Formula, Symmetry, System, Method, Remark, Result
"Y–Sc co-doped polar o-phase ZrO₂ (Pca2_1) with Y on 3.12% and Sc on 3.12% of cation sites, compensated by vacancies on 1.56% of O sites", -, "stress-free, one quasi-random Zr30YScO63 cell, single domain, axis 1 the long one and 3 along the polarization as counted from fluorite", hybrid DFT (HSE06), not checked against measurements, elastic constant C11 339 GPa; elastic constant C22 390 GPa; elastic constant C33 392 GPa; elastic constant C23 130 GPa; elastic constant C13 102 GPa; elastic constant C12 133 GPa
SiO₂(101) surface (α-cristobalite) bearing 4.9 OH/nm² as single silanols, -, "reaction O-WF5* + BEt3 → O-WEtF4* + BEt2F (ligand swap with a co-reactant; following O-H* + WF6 → O-WF5* + HF; the grafted W is bonded to one O of the surface), 1.63 nm² cell", transition-state theory on ωB97M-V//r2SCAN+rVV10, not checked against measurements, "log10 of the rate constant of crossing the barrier in s⁻¹ (from the adsorbed state, 100 °C) -7.0; log10 of the rate constant of crossing the barrier in s⁻¹ (from the adsorbed state, 200 °C) -3.2; log10 of the rate constant of crossing the barrier in s⁻¹ (from the adsorbed state, 300 °C) -0.7; log10 of the rate constant of crossing the barrier in s⁻¹ (from the adsorbed state, 400 °C) 1.0"
alpha-alumina, No. 167, "In dopant on an Al site (In_Al), charge -1, spin 1/2, about C3 symmetry, nucleus: In with 6 O at 2.10 to 2.34 Å, part of the defect and with the most spin", r2SCAN on HSE06 geometries, this charge is never the stable one; the isotropic part lacks core polarization, isotropic ¹¹⁵In hyperfine coupling a 11307 MHz; axial ¹¹⁵In hyperfine coupling b (A∥ = a + 2b) 30.8 MHz
the reaction Ni(CH2CHCH2)2(g) + 2 SiH4(g) → NiSi2(s) + 2 CH3CHCH2(g) + 3 H2(g), -, -, ωB97M(2) with measured sublimation enthalpies and rev-vdW-DF2's formation energy of the solid, the same calculation in ωB97M-V missed its lab check, reaction enthalpy at 298 K -1.92 eV
the gas-phase reaction Co(dmp)2 → Co(dmp) + dmp, -, dmp: 3-dimethylaminopropyl, ωB97M(2)//PBE0-D3(BJ), not checked against measurements; far from the other functionals; a ground state's spin is unsure, bond dissociation enthalpy at 298 K 353.6 kJ/mol
clean Ru(0001), -, "surface Ru atom (bonded to 9 Ru, and to C and Si of the adsorbate; 0.2 Å above the adsorbate-free surface's top heavy atom) beside reacted SiMe3F (split into C2H6FSi (on Ru) and CH3 (on Ru)), coverage 0.99 per nm²", PBEsol ΔSCF on r2SCAN+rVV10 geometries, "its lab check passed, but had no case like this; other products may be lower", "core-level Ru 3d5/2 binding energy (from the Fermi level, calibrated to one measured line) 279.78 eV; core-level Ru 3d5/2 binding-energy shift (relative to the substrate's own line) -0.21 eV"
free-standing (110) slab of monoclinic (P21/c) HfO₂ with 8 cation layers, -, with 3 HCl taken up on each face per 38 Å² cell, r2SCAN+rVV10, not checked against measurements; some molecules are loosely bound and turn easily; sensitive to the arrangement of H, mean bond length in cation layer 1 (counted from the face with the higher vacuum level) 2.202 Å; mean bond length in cation layer 2 (counted from the face with the higher vacuum level) 2.149 Å; mean bond length in cation layer 3 (counted from the face with the higher vacuum level) 2.128 Å; mean bond length in cation layer 4 (counted from the face with the higher vacuum level) 2.127 Å; mean bond length in cation layer 5 (counted from the face with the higher vacuum level) 2.126 Å; mean bond length in cation layer 6 (counted from the face with the higher vacuum level) 2.127 Å
gas-phase ion-pair formation e⁻ + SbH2(OEt) → SbH2⁻ + OEt⁺ (rearranged) + e⁻, -, -, ωB97M-V//ωB97X-D3(BJ), not checked against measurements, thermochemical threshold energy at 0 K 7.61 eV
gas-phase dissociative electron attachment e⁻ + BCl2(NMe2) → BCl(NMe2)⁻ + Cl, -, -, ωB97M-V//ωB97X-D3(BJ), not checked against measurements, thermochemical threshold energy at 0 K 4.60 eV
gaseous CuCp(PF3)⁺, -, "doublet, cation of: (cyclopentadienyl)(trifluorophosphine)copper", ωB97X-D3(BJ), -, Hirshfeld charge on the Cu atom 0.43 e; Hirshfeld charge on the cyclopentadienyl ligand 0.34 e; Hirshfeld charge on the trifluorophosphine ligand 0.23 e; Hirshfeld spin population on the Cu atom 0.16; Hirshfeld spin population on the cyclopentadienyl ligand 0.81; Hirshfeld spin population on the trifluorophosphine ligand 0.02
polar orthorhombic Hf₀.₅Zr₀.₅O₂ (space group 29) with cation-site Dy at 6.25% and compensating O vacancies on 1.56% of the O sublattice, -, "stress-free, one quasi-random Hf15Zr15Dy2O63 cell", DFT-PBEsol, not checked against measurements, lattice constant a 5.256 Å; lattice constant b 5.051 Å; lattice constant c 5.085 Å
Si₂N₂O on Si(001), -, "Si dangling bond (backed by three Si, a centre of the Pb family) near the interface, 0.8 Å into the Si from interface 1, total charge 0, reaction: Si• + HF → Si-F + H", r2SCAN+rVV10, "one path at one site in one model; the released atom ends up bonded, not free; an end point may not be fully relaxed; the path dips below its start; not checked against measurements", forward barrier 0.83 eV; reaction energy (final less initial state) -0.97 eV
elementary step P2* → 2P* on the Ir(111) surface, -, -, harmonic transition-state theory on optB88-vdW//rev-vdW-DF2, the same calculation in rev-vdW-DF2 missed its lab check on barriers, "log10 of the forward rate constant in s⁻¹ (200 °C) 12.0; log10 of the forward rate constant in s⁻¹ (300 °C) 12.1; log10 of the forward rate constant in s⁻¹ (400 °C) 12.2; log10 of the backward rate constant in s⁻¹ (300 °C, per site at unit coverages) 1.9"
"Sc-substituted rutile TiO₂ (8-f.u. supercell, 2 Sc_Ti, 1 oxygen vacancy)", -, "lowest arrangement found, (001) film at 0% biaxial strain, space group Imm2, the ideal rutile cell's axes a ≤ b", r2SCAN+rVV10, not checked against measurements, lattice constant a 4.640 Å; lattice constant b 4.640 Å; lattice constant c 3.057 Å; volume per formula unit 32.84 Å³; largest deviation of a cell angle from 90° 3.5 degrees
amorphous In-Zn oxide (In:Zn = 1:3), -, "Zn atom (bonded to 4 O; 3.17 Å from the defect) at an O vacancy (charge +2; the missing O was bonded to 2 In and 2 Zn; nearest metals In at 1.6 Å, Zn at 2.8 Å, In at 2.8 Å, Zn at 3.2 Å and Zn at 3.2 Å)", DFT (r2SCAN), "not checked against measurements; a learned potential made the glass; includes a lasting rearrangement of the glass; without the cell's charged background, about 0.2 eV higher per unit of positive charge; with the core hole its sign may differ", initial-state Zn 1s binding-energy shift (relative to its element's mean in the defect-free film) 0.30 eV; initial-state Zn 1s binding-energy shift (relative to the same atom without the defect) 0.15 eV
ligand substitution [Ga(H₂O)₆]³⁺ + C₃H₅O₃⁻ → [Ga(C₃H₅O₃)(H₂O)₄]²⁺ + 2 H₂O in water, -, "ligand, in any protonation state: L-lactate", ωB97M-V/SMD//B3LYP-D4 with 12 explicit outer waters plus a DLPNO-CCSD(T) correction found without them, the same calculation in ωB97M-V/SMD missed its lab check; the method's mean absolute error on like measurements is 2.3 log units, log10 of the binding constant at 25 °C 8.7